Simulation summary

Al1 As3 Ga1 In1 [Imm2], (100) surface, 8.2-Å-thick slab
functional: PBE+rVV10L
calculated E_g (direct): 1.112 eV

C5 Nb2 Ta3 [Immm]
functional: r2SCAN
remark: doubtful
electronic density of states near the Fermi level (within about 0.4 eV): 0.311 states/eV per atom